Simulation summary

ωB97X-D3(BJ) gives gaseous CoBr (name: cobalt monobromide) a Co partial atomic charge (Hirshfeld) of 0.29 e, a Br partial atomic charge (Hirshfeld) of -0.29 e, a Hirshfeld spin density on Co of 1.95 and a Hirshfeld spin density on Br of 0.05.
r2SCAN-D4//ωB97X-D3(BJ) predicts that the gas-phase dissociative electron attachment e⁻ + B(CH2Ph)Cl2 → B(CH2Ph)Cl + Cl⁻ (remark: not checked against measurements) has a thermodynamic energy threshold E_thr at 0 K of 1.51 eV.
r2SCAN with semicore states gives an In atom (bonded to 5 O at 2.02 to 2.21 Å) in InGaZnO4 (amorphous, quench rate = 3 K/ps) (pristine structure from quench run 4) (remark: such values missed their lab check, which had only other elements; a learned potential made the glass) a nuclear quadrupole interaction constant C_Q(¹¹⁵In) of -283 MHz.
r2SCAN+rVV10 predicts that the reaction Si-O + H2 → Si-H + H-O of one molecule with one Si-O bond in organosilicate glass (SiCOH) with CH2 as a quarter of its bridges (modelled as Si32C16O48H32) (at one 1.63 Å bond picked for a low transition state, with the attacked Si bonded to 3 O and 1 C, and the leaving O to 2 Si at an angle of 138° to the bond) (remark: not checked against measurements; the glass is a bond-switching model) has a relative energy ΔE of the reactant complex (free gas + empty glass = 0) of -0.11 eV.
PBE0-D3(BJ)/SMD//B3LYP-D4 gives the reaction of H2O with Ge(OH)3(NHGeH3) in water to give GeH3(NH2) and Ge(OH)4 (1 mol dm⁻³ in pure water, undissociated forms, no explicit solvent) (remark: checked against only a few measurements) a free-energy change ΔG from reactants to products at 25 °C of -13.8 kJ/mol.
CCSD(T)//ωB97X-D3(BJ) predicts that the gas-phase dissociative ionization e⁻ + AsH2(OEt) → AsH(OEt)⁺ + H + 2 e⁻ (remark: not checked against measurements) has a thermodynamic energy threshold E_thr at 0 K of 10.75 eV.
transition-state theory on rev-vdW-DF2//r2SCAN+rVV10 predicts that the reaction SiHCl3 → SiHCl2* + Cl* (opening one of the surface's Si-O bonds) on dehydrated a-SiO2 (1.4 free OH nm⁻², strained and exposed Si) (A = 1.45 nm², P = 10 Pa) (remark: this method missed its lab check on sticking probabilities; one patch of a glass that a learned potential made; the product can fall back, so it assumes a further step that takes 1 s; the slab has a lower form) has a common logarithm of the net per-site reaction rate in s⁻¹ at 150 °C, competition from other reactions ignored of 0.6, a common logarithm of the net per-site reaction rate in s⁻¹ at 250 °C, competition from other reactions ignored of -1.7, a common logarithm of the net per-site reaction rate in s⁻¹ at 350 °C, competition from other reactions ignored of -3.5 and a common logarithm of the net per-site reaction rate in s⁻¹ at 450 °C, competition from other reactions ignored of -4.8.
PBE0-D3(BJ) predicts that the gas-phase reaction Pt(Me-amd)2 + H2O → Pt(OH)(Me-amd) + HMe-amd (Me-amd: N,N'-dimethylacetamidinato) (remark: not checked against measurements; the saddle lies below the separated products; the barrier from the reactants' complex may be much higher) has a ΔH‡ (298 K), one step, relative to separated reactants of 70.5 kJ/mol and an entropy of activation at 298 K and 1 bar (elementary step, from separated reactants) of -154 J/(mol K).